Computed values

tetragonal Zr4AgZn (space group P4/mmm, tetragonal), (110) surface plane, 9.2-Å-thick slab by BEEF-vdW (remark: doubtful: it includes the strain energy of another functional's geometry) → surface energy σ 1.71 J/m^2
cubic FrTlCl3 (space group Fm-3m, cubic), (110) surface plane, 7.8-Å-thick slab by HISS → computed direct gap Eg,dir 3.655 eV
alpha-YSF (space group P4/nmm), (100) surface, 14.9 Å film by hybrid DFT (HSE06) → computed band gap 2.62 eV
zircon-type ZrSiO4, Cd incorporated on the Si sublattice, substituted fraction x = 1/6 by DFT (r2SCAN) → total magnetization of the cell 1.999 Bohr magnetons, largest local spin magnetic moment μ_spin 0.471 Bohr magnetons
Mg2Y6C (space group C2/m), (001) surface, 11.4 Å film by DFT (PBEsol) → surface energy σ 1.01 J/m^2
Hf6CuTe2, (10-10)-oriented slab, ≈13-Å-thick layer with the outermost Hf substituted by Ti, indices in the ordered crystal's lattice basis by hybrid DFT (HSE06) (remark: doubtful: the cells may be in different spin or electronic states, so their differences needn't come from the stated change) → work function 3.42 eV
InGaNAs (space group Pmm2), neutral As vacancy, 32-atom cell, from the pure elements by DFT (r2SCAN) → ΔEf -0.10 eV
CuNiO2 (space group C2/m), (100) surface, 4.8 Å film by r2SCAN+rVV10 (remark: doubtful) → E_vac − E_CBM 4.54 eV